Computed values

[PET-OMat-S (machine-learned potential)] orthorhombic Y2PtGe (yttrium platinum germanide) [Amm2, no. 38]: formation enthalpy = -1.10 eV/atom
[HSE06] tetragonal Mg-Ni compound Mg2Ni [I4/mcm, no. 140] (remark: doubtful: it includes the strain energy of another functional's geometry): formation enthalpy = -0.17 eV/atom [expt.: Mg2Ni (hexagonal, P6222): formation enthalpy = -12.4 kcal/mol (298 K)]
[MS2] monoclinic AgHgInS3 (silver mercury indium sulfide) [Cm, no. 8] (remark: doubtful: it includes the strain energy of another functional's geometry): formation enthalpy = -0.33 eV/atom
[HSE06] tetragonal ordered CdSn0.5Si0.5Bi2 [I-42m, no. 121]: formation enthalpy = 0.15 eV/atom
[HSE06] tetragonal Sc-Ir-Ga compound ScIrGa5 [P4/mmm, no. 123]: formation enthalpy = -0.60 eV/atom
[r²SCAN] tetragonal Sc-Ti-W-Zn compound Sc5TiW2Zn4 [I4mm, no. 107]: formation enthalpy = -0.12 eV/atom
[optB86b-vdW] monoclinic wolframite ScNbO4 (remark: doubtful: it includes the strain energy of another functional's geometry): formation enthalpy = -3.23 eV/atom
[PET-OMat-S (machine-learned potential)] tetragonal Cr-Mo-Pt compound CrMoPt8 [P4/m, no. 83]: formation enthalpy = -0.23 eV/atom
[optPBE-vdW] Mg3ZnO4 [Imm2]: formation enthalpy = -2.60 eV/atom
[MACE-MPA-0 (machine-learned potential)] tetragonal ordered SnSi1.5Ge0.5C2 [I-4m2, no. 119]: formation enthalpy = 0.34 eV/atom
[r²SCAN] tetragonal ordered Hf4GaSi0.5Ge0.5 [P422, no. 89]: formation enthalpy = -0.62 eV/atom
[r²SCAN+rVV10] Pb2Se3 [R-3m]: formation enthalpy = -0.36 eV/atom
[LDA] RbO3 [P21]: formation enthalpy = -0.81 eV/atom
[PBEsol] tetragonal Ca2RhAuN (calcium rhodium gold nitride) [P4/mmm, no. 123]: formation enthalpy = -0.75 eV/atom
[PBEsol] tetragonal Mg-La-Ag-Al compound MgLaAg2Al [I-4m2, no. 119]: formation enthalpy = -0.27 eV/atom
[PBEsol] trigonal Mg-Y-Ni-Ga compound MgYNi2Ga2 [P-3m1, no. 164]: formation enthalpy = -0.51 eV/atom